The 193Ir Mössbauer spectrum of monoclinic Ga4Ir2Sr3 (space group #12) was studied in r2SCAN, where its quadrupolar splitting for Ir equals -1.51 mm/s, its Vzz(Ir) equals -8.65 ×10²¹ V/m² and its quadrupole asymmetry parameter for iridium equals 0.92.

Within r2SCAN+U, NaV4O10 (space group P-1) is found to have a conduction-band density-of-states effective mass of 8.2 m₀, an effective density of states in the conduction band at 300 K of 5.9e+20 per cm³, an energy offset of the next same-spin conduction band of 0.00 eV, an E_CBM(opposite spin) − E_CBM of 0.10 eV, a mh* of 12 m₀ and a hole DOS effective mass of 9.0 m₀.

The 197Au Mössbauer spectrum of tetragonal Sn5AuAs4 (space group #139) was studied in r2SCAN, where its quadrupolar splitting for Au equals -0.16 mm/s.

monoclinic Zn2CdS3 (space group #9) was studied in r2SCAN, where its one-dimensional rms displacement of Cd atoms at 298 K equals 0.118 angstrom, its one-dimensional rms displacement of Zn atoms at 298 K equals 0.108 angstrom and its one-dimensional rms displacement of S atoms at 298 K equals 0.097 angstrom.

Within r2SCAN+SOC, orthorhombic RuCrAs2 (space group #31) is found to have a m_orb(Cr) for M ∥ a of 0.015 Bohr magnetons, a m_orb(Ru) for M ∥ a of 0.010 Bohr magnetons and a chromium orbital moment m_orb for S ∥ c of 0.009 Bohr magnetons.

monoclinic Sn2K2S5 (space group #15) was studied in r2SCAN+rVV10 and r2SCAN, where its polaronic electron mass equals 0.74 m₀.

tetragonal ordered Sn0.5Si0.5Se2 (space group #112) was studied in HSE06+SOC, where its intrinsic carrier conc. (T = 600 K) equals 4.9e+14 per cm³.

Within r2SCAN, Cu substituting for La in amorphous La–O (40 at.% La and 60 at.% O) (average over sites) (remark: the same calculation in HSE06 failed its lab check; a learned potential made the glass) is found to have a charge-state transition level (−1/−2) referenced to the VBM of 1.46 eV.